First-principles data

K2TiO3 (Cmcm) by r2SCAN+rVV10 => lowest optical vibration 58 cm⁻¹, highest vibration at Γ, with the longitudinal shift 864 cm⁻¹, total width of the hyperbolic ranges 505 cm⁻¹
digallium trisulfide (No. 59) by r2SCAN+rVV10 => lowest optical vibration 40 cm⁻¹, highest vibration at Γ, with the longitudinal shift 445 cm⁻¹, total width of the hyperbolic ranges 139 cm⁻¹
PdTiS$_{2}$ (No. 156) by r2SCAN+rVV10 => lowest optical vibration 67 cm⁻¹, highest vibration at Γ, with the longitudinal shift 375 cm⁻¹
PbMgSe2 (P3m1) by r2SCAN+rVV10 => lowest optical vibration 46 cm⁻¹, highest vibration at Γ, with the longitudinal shift 329 cm⁻¹, total width of the hyperbolic ranges 123 cm⁻¹
demicheleite-(I) (bismuth thioiodide) by r2SCAN+rVV10 => lowest optical vibration 27 cm⁻¹, highest vibration at Γ, with the longitudinal shift 300 cm⁻¹
orthorhombic barium dichloride by r2SCAN+rVV10 => lowest optical vibration 39 cm⁻¹, top vibration frequency 240 cm⁻¹
SrLaBr$_{5}$ (No. 11) by r2SCAN+rVV10 => lowest optical vibration 30 cm⁻¹, top vibration frequency 196 cm⁻¹
SrPbI$_{4}$ (No. 13) by r2SCAN+rVV10 => lowest optical vibration 21 cm⁻¹, top vibration frequency 138 cm⁻¹